Calculated properties

RuAl (CsCl prototype), Σ5 (310)[001] symmetric tilt GB, Mo on Ru site, most favorable segregation site, 1 solute per 0.84 nm² / r2SCAN / distance between the molybdenum solute and its closest ruthenium neighbor: 2.49 angstrom / distance between the molybdenum solute and its closest aluminum neighbor: 2.53 angstrom / Bader charge of the Mo solute: 0.16 e / Hirshfeld magnetic moment of the molybdenum solute: 0.00 μ_B / Voronoi volume of the Mo solute: 15.3 Å^3
Mo-segregated Ru(0001)/TaN(0001) coincidence interface, with TaN in the WC prototype and Ta-terminated, solute at its lowest-energy site, one per 1.01 nm², with TaN strained 2.2% and 2.2% to fit a 16:13 surface-cell match at 13.9° rotation / r2SCAN (remark: an idealized interface, with no sites tried inside the TaN) / distance between the molybdenum solute and its closest ruthenium neighbor: 2.61 angstrom / Bader charge of the Mo solute: 0.86 e / Voronoi volume of the Mo solute: 13.8 Å^3